Computed values

compound, space group, case, theory, remark, result
a free-standing (0001) film of 7 cation layers cut from wurtzite (P63mc) GaN, -, "2×2 cell, with 3 × (OH⁻ added on the positive face and H⁺ added on the negative face), doped with 1 Sc for Ga per 35 Å² cell, dopants in the middle layers", r2SCAN+rVV10, not checked against measurements; sensitive to the arrangement of H; its sign can depend on which middle layer the dopants took, ΔE_vac(doped) − ΔE_vac(undoped) with ΔE_vac taken as positive minus negative polar face -0.02 eV
amorphous SiO2 on an amorphous InGaZnO4 substrate, -, "added O atom (bonded to 2 Ga at 1.91 to 1.92 Å, 1 In at 2.10 Å and 1 Zn at 2.11 Å; 4.4 Å into the amorphous InGaZnO4 from the interface) at interstitial O (charge -2; 4.4 Å into the amorphous InGaZnO4 from the interface) in a stack", PBEsol ΔSCF on HSE06 geometries, atoms' shifts narrowly missed their lab check; one small model of the interface; atoms move off their sites, screening contribution to the O 1s binding-energy shift with respect to the average inside the a-InGaZnO4 without the defect 0.21 eV
single P atom adsorbed on monolayer MoSe2, -, -, r2SCAN+rVV10, this method missed its lab check on barriers, "E_d (hopping, easiest direction) 0.490 eV"
Cl-terminated Si0.5Ge0.5(100)-(2×1) with one Cl per dimer atom, -, "etch step (*Ge)GeCl3 → *GeCl + GeCl2(g) (GeCl2 leaving; once the site has reacted with 2 HCl), Ge centre, initial d(Ge–Cl) = 2.15, 2.15, 2.16 Å, d(Ge–Ge) = 2.49 Å, breaking the bonds initially 2.15 and 2.49 Å long, 1.22 nm² cell", rev-vdW-DF2//r2SCAN+rVV10, not checked against measurements; includes the strain of a crowded layer; may include the relief of strain in an etched pit; one random arrangement of the alloy, reaction energy to the pre-desorption adsorbed state -0.07 eV
"N substituting for Si, plus added H, near the SiO2/Si(001) interface in structural model 2", -, distance from interface 1 into the Si: 8.3 Å, HSE06, one site in one model; not checked against measurements, "binding energy of H relative to a free H atom (positive if bound), charge state +1 before and after binding 2.19 eV"
gallium on the hafnium site near the interface of a-HfO2 on a-InGa3Zn2O8, -, "distance to interface 1 = 6.1 Å, in a-HfO2, O coordination number 7", r2SCAN, one site in one model; shallow levels aren't counted; a charge that is stable in HSE06 wasn't tried in r2SCAN, energetically favored charge state with the Fermi level at the top of the valence band of amorphous InGa3Zn2O8 0.00 e; thermodynamically stable charge state for E_F at the a-InGa3Zn2O8 CBM -1 e
one extra Mo atom in a BPSG network with three B and two P to every 14 Si, -, "charge state q = +3, lowest-energy site per supercell, averaged over supercells", r2SCAN, this method missed its lab check; the glass is a bond-switching model, shortest Mo–X distance (X = any atom) 2.03 Å
amorphous indium zinc oxide with an atomic In:Zn ratio of 1:2, -, "O atom (neighbours Zn at 1.87 Å (which has 3 O), Zn at 1.99 Å (4 O), Zn at 2.00 Å (4 O), Zn at 2.03 Å (4 O); 2.8 Å from the defect) at an O vacancy (charge +2; the missing O was bonded to 1 In and 3 Zn; nearest metals Zn at 1.6 Å, Zn at 2.2 Å, Zn at 2.2 Å, In at 3.2 Å and In at 3.3 Å)", LAK on r2SCAN geometries, such values missed their lab check; a learned potential made the glass; includes a lasting rearrangement of the glass, ¹⁷O quadrupole coupling constant (C_Q) 2.24 MHz; quadrupolar asymmetry 0.25
4H-SiC, #186, "C–O defect pair (C(Si)–O(C)), 4H polytype, charge +1, spin 1/2, on the hexagonal site of C and the quasi-cubic site of Si, about Cs symmetry, nucleus: O with 3 Si at 1.83 Å, part of the defect, 2.79 Å from the atom with the most spin", HSE06, -, isotropic hyperfine interaction with the oxygen-17 nucleus -32.4 MHz; ¹⁷O dipolar hyperfine coupling T (A∥ = a_iso + 2T) -1.39 MHz; ¹⁷O C_Q 6.71 MHz; η_EFG 0.05; atomic spin population (Voronoi partitioning) 0.018 electrons; site-projected net spin of s character (PAW sphere) 0.003 electrons
clean α-Al2O3(1-102) surface, -, "etch step CH3F(g) → CH3 (on 1 O) + F (on 1 Al) (CH3F breaking its C-F bond), computational cell spanning 1.22 nm² in the surface plane", r2SCAN+rVV10, charges from the smooth valence density, AIM atomic charge of the reacting Al at the TS geometry 2.52 e; AIM atomic charge of the reacting O at the TS geometry -1.51 e; AIM atomic charge of the reacting C at the TS geometry 0.02 e; AIM atomic charge of the reacting F at the TS geometry -0.75 e
diffusion of the pair of substitutional O and a vacancy on N sites along the Σ11 (113)[1-10] symmetric tilt grain boundary in rock-salt TiN, -, -, r2SCAN, not checked against measurements, "barrier height for diffusive migration along [1-10] 2.17 eV; barrier height for diffusive migration along [33-2] 2.83 eV; lowest-direction migration energy relative to bulk -1.23 eV; migration barrier in the easiest direction minus the bulk's, plus the segregation energy -2.13 eV"
Mg at the Σ9 symmetric tilt GB in fcc Cu with boundary plane (114) and tilt axis [1-10], -, 0.92 solute atoms/nm², RPBE, the same calculation in r2SCAN missed its lab check; a lower structure may exist, solute segregation energy from its most stable site in bulk Cu to the most favourable segregation site (negative for exothermic segregation) -0.43 eV
amorphous indium zinc oxide with an atomic In:Zn ratio of 1:3, -, "O atom (bonded to 2 In and 2 Zn; 2.19 Å from the defect) at an O vacancy (charge +2; the missing O was bonded to 1 In and 4 Zn; nearest metals Zn at 2.0 Å, Zn at 2.1 Å, Zn at 2.3 Å, In at 2.4 Å and Zn at 3.0 Å)", LAK on r2SCAN geometries, such values missed their lab check; a learned potential made the glass; includes a lasting rearrangement of the glass, ¹⁷O quadrupole coupling constant (C_Q) 1.36 MHz
monoclinic HfO2, P21/c, "S on O's site next to S on O's site, charge +1, spin 1/2, on the O site with 3 Hf at a mean 2.08 Å and the O site with 3 Hf at a mean 2.08 Å, about C1 symmetry, nucleus: Hf with 6 O at 2.04 to 2.26 Å and 1 S at 2.60 Å, 2.6 Å from the atom with the most spin", PBEsol on HSE06 geometries, this charge is never the stable one; the isotropic part lacks core polarization, isotropic component of the ¹⁷⁷Hf hyperfine tensor -5.05 MHz; ¹⁷⁷Hf dipolar HFC A_dip (A∥ = A_iso + 2A_dip) -0.23 MHz
cubic BN (F-43m) with Sn on 1.56% of the B sites (1.3×10²¹ cm⁻³), -, "periodic array of neutral dopants, at the undoped r2SCAN lattice, no spin-orbit coupling", TASK on r2SCAN geometries, not checked against measurements, E_F − E_C 0.481 eV
NH3-mediated Si–Ge bond hydrolysis in SiH3–GeH3 (SiGe cluster model) in water, -, "3 additional explicit water molecules, 1 M etchant, direct pathway without adduct formation", ωB97M-V/SMD//B3LYP-D4, this method missed its lab check; ωB97M-V's barriers for Ge and SiGe are far above those from measured etch rates, "gas-phase electronic energy term in the Gibbs free energy barrier ΔG‡ at 25 °C 38.1 kJ mol⁻¹; implicit-solvent correction to the activation free energy at 25 °C -1.0 kJ mol⁻¹; zero-point correction to the Gibbs free energy barrier at 25 °C -7.2 kJ mol⁻¹; finite-temperature enthalpy correction to the Gibbs free energy barrier (without ZPVE) at 25 °C 4.2 kJ mol⁻¹; entropic component of the activation free energy (−TΔS, 25 °C) 37.5 kJ mol⁻¹"